formula & space group & case & method & remark & result & experimental value \\
\hline
ZnMnAl4Se8 & P-4 & - & r2SCAN+rVV10 & - & 1D u$_{rms}$(Zn) at 0 K 0.049 Å; 1D u$_{rms}$(Mn) at 0 K 0.051 Å; 1D u$_{rms}$(Al) at 0 K 0.052 Å; 1D u$_{rms}$(Se) at 0 K 0.044 Å & - \\
Yb2CdSb2 & Cmc21 & - & r2SCAN+SOC & The undoped crystal's own electrons and holes change the coefficient by 10 μV/K or more up to 10²¹ per cm³ at 300 K, up to 10²¹ at 600 K and up to 10²¹ at 900 K, and the second set's often at heavier doping and lower temperature too. Those values, of which some even have their sign reversed, hang on the overlap, and on giving electrons and holes the same relaxation time. r2SCAN can close a real gap. HSE06 gives these bands no gap; The holes are so heavy that they may hop rather than move in bands, which the calculation assumes & undoped Seebeck coefficient α at 300 K (scattering rate ∝ DOS) -101 uV/K; undoped Seebeck coefficient α at 600 K (scattering rate ∝ DOS) -58 uV/K; undoped Seebeck coefficient α at 900 K (scattering rate ∝ DOS) -27 uV/K & - \\
O$_{3}$VZn & Cmcm, orthorhombic & 300 K & r2SCAN+U & - & lattice thermal conductivity along the a axis within a single 100 nm grain 4.2 W/(m K); b-axis lattice thermal conductivity of a single 100 nm grain 3.4 W/(m K); lattice thermal conductivity along the c axis within a single 100 nm grain 6.0 W/(m K) & - \\
BaLa$_{2}$O$_{4}$ & Fd$\bar{3}$m, cubic & electrons in the conduction band & r2SCAN+SOC & - & S (300 K, doping 1e+18 cm⁻³) -411 uV/K; S (300 K, doping 1e+19 cm⁻³) -220 uV/K; S (300 K, doping 1e+20 cm⁻³) -74 uV/K; S (300 K, doping 1e+21 cm⁻³) -44 uV/K & - \\
ZnO & P63mc & - & DFT-r2SCAN & - & C11 210 GPa; C12 134 GPa; C13 108 GPa; C33 236 GPa; C44 35.8 GPa & - \\
AlGaSe$_{2}$Te$_{2}$Zn & P1, triclinic & electrons in the conduction band & r2SCAN+SOC & - & S (900 K, doping 1e+18 cm⁻³) -613 uV/K; S (900 K, doping 1e+19 cm⁻³) -417 uV/K; S (900 K, doping 1e+20 cm⁻³) -239 uV/K; S (900 K, doping 1e+21 cm⁻³) -108 uV/K & - \\
MgAl2O4 & P3m1 & - & DFT-r2SCAN & - & total (electronic + ionic) dielectric constant 8.1 & MgAl2O4 (spinel, Fd-3m): static permittivity = 8.6 (at 1 MHz) \\
SrAlIO6 & P-31c & at 600 K & DFT-r2SCAN & - & lattice thermal conductivity κ$_{L}$ in the a direction 5.1 W/(m K); κ$_{L}$,b 5.1 W/(m K); phonon thermal conductivity parallel to c 2.6 W/(m K) & - \\